Computed values

According to rev-vdW-DF2, AlCl3* on Al/Co-terminated CoAl(110) precovered with 6.6 Cl*/nm² (cell cross-section 0.91 nm^2) (remark: the layer rearranges into a higher form than its reference, and a lower one may exist; an adsorbed state may be short-lived) has a shortest interfacial Al–Co bond, adsorbate Al to surface Co of 2.36 angstrom, a shortest Al(adsorbate)–Al(surface) bond length of 3.04 angstrom, a shortest interfacial Cl–Al bond, adsorbate Cl to surface Al of 2.45 angstrom and a longest Al–Cl bond in the adsorbed species of 2.29 angstrom.